Simulation summary

When the rearrangement of Hf(NH3)F2* into Hf(NH2)(HF)F* on the Hf/N termination of HfN(100) is calculated with harmonic transition-state theory on RPBE//rev-vdW-DF2 (remark: the path's real top is probably higher; probably too high; only an estimate, as no saddle converged), the log10 k_f(200 °C) in s⁻¹ is -12.1, the log10 k_f(300 °C) in s⁻¹ is -7.5, the log10 k_f(400 °C) in s⁻¹ is -4.2 and the lg(k_rev/s⁻¹) at 300 °C is 6.1.